Calculated properties

Compound	Space group	Functional	Remark	Result
RbLiBr2	Cmcm	r2SCAN+rVV10	-	magnitude of C_Q(Li) 0.034 MHz; frequency of the uppermost Li NQR line 0.018 MHz
K3Th2NpN6	C2/m	r²SCAN	-	n-type DOS effective mass 28 mₑ; N_c at 300 K 3.7e+21 per cm³; CB1–CB2 separation 0.41 eV; effective mass (holes) 1.5 mₑ; hole DOS mass m_dh 3.3 mₑ; VB effective density of states at 300 K 1.5e+20 per cm³
Fe5IrPt4	Pmmm	r²SCAN	-	nearest-neighbour Fe–Ir distance 2.62 angstrom; nearest-neighbour Fe–Pt distance 2.65 angstrom
Ta3Mo7	C2/m	r²SCAN	-	R(450 nm) 59 %; R(550 nm) 57 %; R(633 nm) 58 %; R(650 nm) 59 %
Na2Y2SnS6	C2/m	r²SCAN	-	electron effective mass m* 0.73 mₑ
Ca2HgPb	Fm-3m	r²SCAN	-	energy separation between the two highest valence bands 0.75 eV
Ac2CuGaO6	P4/mmm	r2SCAN shifted to the HSE06 gap	-	ordinary index n_o at 589 nm (E ⊥ c) 4.20; refractive index for 589 nm light polarised parallel to the c-axis 2.69
Ni2CuAl3	P4/mmm	r²SCAN	-	Ni 3d orbital occupancy per atom 9.0; Ni 3d-band center vs. E_F (occupied states) -2.48 eV; Cu 3d orbital occupancy per atom 9.7; Cu 3d-band center vs. E_F (occupied states) -4.30 eV; Al 3p orbital occupancy per atom 2.5; Al 3p-band center vs. E_F (occupied states) -4.66 eV
La2Ni2I	P-6m2	r2SCAN+rVV10	-	shortest Ni–Ni distance 2.37 angstrom; nearest-neighbour La–Ni distance 3.00 angstrom; nearest-neighbour La–I distance 3.49 angstrom
SrSc2S4	Pnma	r²SCAN	-	stiffness matrix element C11 125 GPa; stiffness matrix element C12 38.3 GPa; stiffness matrix element C13 47.7 GPa; stiffness matrix element C22 144 GPa; stiffness matrix element C23 50.2 GPa; stiffness matrix element C33 138 GPa
CaY4Se5	I4/m	r²SCAN	-	real permittivity ε′ at 633 nm -3.4; Im(ε) at 633 nm 1.7
Mg3Rh2In7	C2/c	r²SCAN	-	DOS at E_F 0.32 per eV per atom
Fr2PbCl6	Fm-3m	r2SCAN+rVV10	-	average volume per atom 32.1 Å^3/atom
ZrRhIn	Pnma	r²SCAN	-	zirconium 4d density of states at the Fermi energy per eV per zirconium atom 0.76; rhodium 4d density of states at the Fermi energy per eV per rhodium atom 0.28; indium 5s density of states at the Fermi energy per eV per indium atom 0.028; indium 5p density of states at the Fermi energy per eV per indium atom 0.26
Mg2Ti5C3	R-3m	r²SCAN	-	imaginary dielectric function ε_2 (interband only) at 0.5 eV 58; imaginary dielectric function ε_2 (interband only) at 0.75 eV 28; imaginary dielectric function ε_2 (interband only) at 1 eV 23; imaginary dielectric function ε_2 (interband only) at 1.25 eV 19; imaginary dielectric function ε_2 (interband only) at 1.5 eV 16; imaginary dielectric function ε_2 (interband only) at 2 eV 15
La4Ni2Sn5	C2/m	r²SCAN	-	theoretical band gap 0.00 eV
ScRu2Sn2	Pmmn	r²SCAN	-	Sn 5p orbital occupancy per atom 2.6; Sn 5p-band center vs. E_F (occupied states) -3.24 eV
SrFeNiP2	I-4m2	r²SCAN	-	shear elastic modulus 45.7 GPa; modulus of elasticity 115 GPa; negative ratio of transverse to axial strain 0.26; theoretical density 5.11 g/cm³; bulk modulus of elasticity 77.0 GPa; universal anisotropic index 0.66
Y6Ag5Ge	Cmmm	r²SCAN	-	imaginary dielectric function ε_2 (interband only) at 0.5 eV 86; imaginary dielectric function ε_2 (interband only) at 0.75 eV 41; imaginary dielectric function ε_2 (interband only) at 1 eV 24; imaginary dielectric function ε_2 (interband only) at 1.25 eV 18; imaginary dielectric function ε_2 (interband only) at 1.5 eV 15; imaginary dielectric function ε_2 (interband only) at 2 eV 11
Ta3Fe8Ga	P3m1	r²SCAN	-	tantalum 5d density of states at the Fermi energy per eV per tantalum atom 0.69; iron 3d density of states at the Fermi energy per eV per iron atom 0.48; gallium 4s density of states at the Fermi energy per eV per gallium atom 0.017; gallium 4p density of states at the Fermi energy per eV per gallium atom 0.24
AuGe2Se2	C2/m	r2SCAN+rVV10	elastically unstable	stiffness matrix element C44 -9.6 GPa; stiffness matrix element C55 15.5 GPa; stiffness matrix element C66 4.8 GPa; stiffness matrix element C15 -1.6 GPa; stiffness matrix element C25 3.4 GPa; stiffness matrix element C35 -4.5 GPa
Li2PtI6	R-3	r2SCAN with spin–orbit coupling	-	VB spin splitting 0.00 meV; VB spin-splitting coefficient α 0.00 eV Å; CB spin splitting 0.00 meV; spin-splitting strength α in the conduction band 0.00 eV Å
TlAlV2O8	C2/m	r²SCAN	-	shear elastic modulus 48.4 GPa; modulus of elasticity 124 GPa; negative ratio of transverse to axial strain 0.28; theoretical density 5.07 g/cm³; bulk modulus of elasticity 86.8 GPa; universal anisotropic index 0.50
Li4Tb3BiSe8	R-3m	HSE	4f levels left out	theoretical band gap 2.57 eV
K3VMo3O13·2H2O	C2/m	r²SCAN	-	r²SCAN bandgap excluding SOC 3.23 eV
Li4PmTm3Te8	R-3m	r2SCAN+rVV10	-	formation energy per atom -1.51 eV atom⁻¹
YPdSi2	Pnma	r²SCAN	-	DOS at E_F 0.30 per eV per atom
YMg2Rh3	P-3m1	r²SCAN	-	spectral width of the hyperbolic regime 0.00 eV; average interband ε₂ between 800 and 2500 nm 34
K3MnCr2Se6	C2/m	HSE	-	theoretical lowest direct bandgap 0.35 eV
Ba2CaMnN4	Pbca	r²SCAN	-	nearest-neighbour Mn–N distance 1.72 angstrom; nearest-neighbour Ca–N distance 2.38 angstrom; nearest-neighbour Ba–N distance 2.65 angstrom
CrSeI	Cmcm	r2SCAN+rVV10	-	average Bader volume per Cr atom 10.9 Å³; average Bader volume per Se atom 27.1 Å³; average Bader volume per I atom 47.2 Å³
TiVMoCo	F-43m	r²SCAN	-	Co 3d orbital occupancy per atom 7.8; Co 3d-band center vs. E_F (occupied states) -2.30 eV